Oxygen diffusing interstitially in WC [P6̄m2, No. 187] (highest-D direction, nearly independent of orientation) was studied in PBEsol + harmonic transition-state theory on rescaled r2SCAN geometries and vibrations (remark: not checked against measurements; a lower path may have been missed; most of the impurity would be trapped at vacancies, so a measured diffusivity would be lower), where its log₁₀ D (D in m²/s) at 100 °C equals -42.9, its log₁₀ D (D in m²/s) at 400 °C equals -26.2, its log₁₀ D (D in m²/s) at 800 °C equals -18.4, its effective activation energy of diffusivity, −kB d(ln D)/d(1/T), at 400 °C equals 2.78 eV and its common logarithm of the diffusion frequency factor D₀ in m²/s at 400 °C equals -5.3.
Within rev-vdW-DF2//r2SCAN+rVV10, the reaction Sc* + DME(g) → Sc(DME)* (DME = 1,2-dimethoxyethane) at a top Sc atom (originally bonded to 5 F) on fivefold site on the (100) surface of ScF₃ (1.62 nm² surface cell) (remark: not checked against measurements; includes a rearrangement of the surface) is found to have a ΔE of ligand uptake of -1.80 eV.
the aqueous cleavage of the Si-O bond of SiH2(GeH3)-OH (a cluster model of SiGe) by water (helped by H3PO4) (3 further explicit waters, etchant at 1 mol/L, associative path) was studied in LC-ωPBE-D3(BJ)/SMD//B3LYP-D4 (remark: this method missed its lab check; the change with temperature is unreliable), where its log10 k (Eyring, per bond, k in s⁻¹, 80 °C, 1 M etchant) equals 3.1 and its log10 k (Eyring, per bond, k in s⁻¹, 160 °C, 1 M etchant) equals 3.2.
Within r²SCAN, an O atom (bonded to 2 Ga at 1.80 to 1.99 Å) in amorphous In-Ga-O with In:Ga = 1:2 (non-defective cell, melt-quench realization 5) (remark: such values missed their lab check; a learned potential made the glass) is found to have a ¹⁷O quadrupolar coupling constant C_Q of 5.67 MHz and a ηQ of 0.59.
Within PBEsol ΔSCF on r2SCAN+rVV10 geometries, an N atom (in C9H17N2Zr; bonded to 2 C and Zr; one of 2 alike) of the adsorbed product of the step O-H* + ZrCp(NMe2)3 → O-Zr(C5H5)(NMe2)2* + HNMe2 on hydroxylated α-Al₂O₃(0001) (5.1 terminal OH/nm², 5.1 bridging OH/nm²) (surface coverage 0.73 nm⁻²) (remark: its lab check passed, but had no case like this; the product may have lower forms) is found to have an EB(N 1s) (adsorbate-free surface E_vac = 0, calibrated to one experimental line) of 404.01 eV.
Zn-site-doped ZnO (P63mc, [As]/([As]+[Zn]) = 6.25%, N_As = 2.6×10²¹ cm⁻³) (periodic charge-neutral dopants, lattice of the undoped crystal from r2SCAN, site point group m, no spin-orbit coupling) was studied in TASK on r2SCAN geometries (remark: the same calculation in HSE06 missed its lab check), where its rigid-band blue shift of the absorption edge of the undoped host at the same electron density equals 1.948 eV, its optical mass for the same number of electrons added to the frozen bands of the undoped host equals 0.559 m0 and its unscreened intraband plasma energy ħω_p of the dopant-free host with the Fermi level rigidly shifted to the same electron density equals 2.55 eV.
The etch step (*GeH)(*Si)2Si(OH) + H2O(g) → (*Si)2Si(OH)2 + *GeH2 (H2O breaking the Si-Ge dimer bond) on H-covered Si₀.₅Ge₀.₅(100) surface (2×1, 1 H on each dimer atom) (silicon atom with starting bonds of 1.66 Å to oxygen, 2.35 and 2.36 Å to silicon and 2.47 Å to germanium, losing the 2.47 Å bond, 1.22 nm² simulation cell) was studied in HSE06-D3(BJ)//r2SCAN+rVV10 (remark: r2SCAN+rVV10 missed its lab check on barriers; one random arrangement of the alloy), where its barrier height ΔE‡ above the adsorbed pre-reaction complex equals 1.23 eV.
A surface Zr atom (bonded to 6 O, and to N of the adsorbate; 0.9 Å below the adsorbate-free surface's top heavy atom; one of 2 alike) beside intact adsorbed Ti(NMe2)4 on clean (1̄11) face of ZrO₂ in the monoclinic phase (surface coverage 0.75 nm⁻²) was studied in HSE06 ΔSCF on r2SCAN+rVV10 geometries (remark: its lab check passed, but had no case like this; less sure for a transition metal in a compound), where its ΔBE(Zr 3d5/2) vs. the substrate peak equals -0.32 eV.
an O vacancy near the interface of an amorphous SiO₂ layer on a MoS₂ monolayer (8.0 Å into the amorphous SiO2 from interface 1, total charge 0, reaction: Si-Si + a free H atom → Si• + H-Si, or a bridge of H) was studied in HSE06+D3(BJ) + transition-state theory with a kT/h prefactor (remark: one path at one site in one model; may include a change elsewhere in the stack; not checked against measurements), where its base-10 logarithm of the reverse rate constant (s⁻¹) including zero-point energy at 125 °C equals -5.2 and its base-10 logarithm of the reverse rate constant (s⁻¹) including zero-point energy at 400 °C equals 2.5.
The (Ta_Hf–Hᵢ) defect complex in ferroelectric orthorhombic HfO₂ (-1 charge state, S = 1/2, symmetry close to C1) was studied in PBEsol on HSE06 geometries (remark: the electron may be partly the host's own), where its net spin magnetization summed over all H sites equals 0.05 electrons, its net spin magnetization summed over all Hf sites equals 0.12 electrons, its net spin magnetization summed over all O sites equals 0.26 electrons and its net spin magnetization summed over all Ta sites equals 0.57 electrons.
Within PBE0-D3(BJ) on r2SCAN+rVV10 geometries, the reaction Si-Si + CH3OH → Si-OCH3 + H-Si of one molecule with one Si-Si bond in a-Si:H with 10 at.% H (H₁₂Si₁₀₈ model) (cleaving one typical 2.38 Å bond, attacked Si 4-fold and leaving Si 4-fold coordinated by Si, angles to the bond at the leaving atom 96°, 110° and 131°) (remark: a learned potential made the glass; the search may have missed a lower form) is found to have a theoretical cell bandgap at the Γ point after the reaction of 2.25 eV.
Within HSE06 ΔSCF on r2SCAN+rVV10 geometries, a surface N atom (bonded to Si, and to C of the adsorbate; 1.3 Å above the adsorbate-free surface's top heavy atom) beside reacted CF4 (split into CF2 (on N) and 2 × F (on Si)) on bare (0001)-oriented β-Si₃N₄ surface (surface coverage 0.67 nm⁻²) (remark: its lab check passed, but had no case like this; the surface is metastable, as it has a lower form; other products may be lower) is found to have an EB(N 1s) (adsorbate-free surface E_vac = 0, calibrated to one experimental line) of 404.18 eV and a ΔBE(N 1s) vs. the substrate peak of 1.52 eV.